OFR2 gives hexagonal MnRu3 (space group P63/mmc) a density of 11.50 g/cm³ and a states at Fermi level of 1.05 per eV per atom.
r2SCAN predicts that orthorhombic TiAlSi (space group Cmcm) has a density of 3.83 g/cm³, an energy above competing phases of 55 meV/atom, a cohesive energy of 4.82 eV/atom and a states at Fermi level of 0.37 per eV per atom.
r²SCAN+U gives monoclinic Ba16Mn7GeO32 (space group C2/m) a density of 6.40 g/cm³ and an energy above competing phases of 42 meV/atom.
Experimentally, Y2O3 (Ia-3) has a density of 5.01 g/cm³ (theoretical density) and a cohesive energy of 7.257 eV per atom (heats of formation). r²SCAN+rVV10 predicts that cubic Y2O3 (space group Ia-3) has a density of 5.06 g/cm³, an energy above competing phases of -544 meV/atom and a cohesive energy of 7.37 eV/atom.